r²SCAN+rVV10 run on α-cristobalite SiO₂(101) surface with 4.9 single silanol groups per nm², band of the bend of CH bonded to two C and Hf (the highest in wavenumber of 4 such; 2 modes per cell) at the reacting site after the step O-H* + Hf(MeCp)2Me(OMe) → O-Hf(MeCp)2Me* + MeOH, 1.6 nm² cell (remark: the product may have lower forms) finished: fraction of the band's vibrational character from the assigned motion = 80 %